First-principles data

| formula | symmetry | functional | inelastic lifetime τ of 2 eV electrons in the G0W0 approximation [fs] | inelastic mean free path (IMFP) of 2 eV electrons from G₀W₀ [nm] | inelastic mean free path (IMFP) of 5 eV electrons from G₀W₀ [nm] | inelastic lifetime τ of 2 eV holes in the G0W0 approximation [fs] | inelastic scattering length of holes at 2 eV in the G0W0 approximation [nm] |
|---|---|---|---|---|---|---|---|
| MoHS | R3m, No. 160 | G0W0 from r2SCAN | 3.3 | 1.0 | 0.4 | 4.8 | 0.8 |